First-principles data

We ran r2SCAN+rVV10 on a freestanding (001)-oriented HfO₂ thin film 6 cation layers thick, cut from the ferroelectric orthorhombic Pca2_1 phase (polar axis c, 1×2 cell, with 2 × (OH⁻ added on the positive face and H⁺ added on the negative face), doped with 1 Nb for Hf and 1 N for O per 52 Å² cell, dopants in the outermost cation layer at the polarization's positive face) (remark: not checked against measurements; includes a lasting rearrangement of the host) and found that its solution energy (taking up monoclinic NbON and giving off monoclinic HfO2) is -0.679 eV per Nb.